Formula	Symmetry	System	Theory	Remark	Result
CV2	P-3m1	S substituting for C, 1 in 9	PBEsol+DMFT	-	maximum dynamically screened moment of a d shell in the paramagnetic state 0.130 μ_B; instantaneous d-shell moment (maximum over sites) 1.796 μ_B
GeSi11	#157	neutral vacant silicon site (VSi) (site 5 of 5), supercell size: 36 atoms, chemical potential limit: Si-rich	r²SCAN	-	ΔEf 3.63 eV
TaNbInC (11-20)	#187	6.3 Å slab	SG4	-	electronic density of states near the Fermi level (within about 0.2 eV) 0.575 states/eV per atom
PtNi2Cu3 (11-20)	#187	3.9 Å slab	GGA-PBEsol	-	E_vac − EF 4.82 eV
CaTiIrGa	#216	-	HSE	doubtful	effective mass of electrons 0.92 mₑ
Sc2Se (100)	#62	3.6 Å slab	HSE12	doubtful	electron affinity χ 3.16 eV
InVSe2 (11-20)	#187	6.6 Å slab	r²SCAN	-	average nearest-neighbor distance ⟨dNN⟩ 2.522 Å; slab thickness between the outermost nuclei 5.393 Å; smallest interatomic separation 2.327 Å
In2Ga2Al2AsSb5	#1	-	MACE-MPA-0 (machine-learned potential)	-	isotropic shear modulus μ (Hill approximation) 22.58 GPa; Young's modulus E in the Hill approximation 58.49 GPa; maximum zone-centre vibrational frequency of the computational cell 303.6 1/cm; Ga4Al2AsSb5–In4Al2AsSb5 mixing energy (C2 endmembers as reference) 6.372 meV atom⁻¹; ν_VRH 0.295; estimated Vickers hardness (empirical correlation) 3.409 GPa